Calculations on Cu adatom (single) on Cu(111), top layer Cu_3Pd in composition with DFT-PBEsol (remark: the same calculation in r2SCAN+rVV10 missed its lab check on metal adatoms; the added element's arrangement is assumed) yield an E$_{ad}$, free-atom reference (negative for exothermic adsorption) of -3.065 eV.

Calculations on a Mn adatom on Ru(0001) with r2SCAN+rVV10 (remark: this method missed its lab check on metal adatoms) yield an E$_{ad}$, free-atom reference (negative for exothermic adsorption) of -3.649 eV.

Calculations on a single Ru adatom on W(110) with 0.25 ML Pd substituted into the top layer with RPBE (remark: the same calculation in r2SCAN+rVV10 missed its lab check on metal adatoms; the added element's arrangement is assumed) yield an E$_{ad}$, free-atom reference (negative for exothermic adsorption) of -6.082 eV.